r2SCAN gives the (010) surface of BiTaO4 [Pnna] a depth of the conduction band minimum below the vacuum level in semilocal DFT of 1.66 eV and a semilocal ionisation potential IP = E$_{vac}$ − E$_{V}$ of 5.26 eV. r2SCAN gives Ti3Ta5Ir8Cu3Si8 [Amm2] a magnetic moment per atom of 0.00 μB/atom.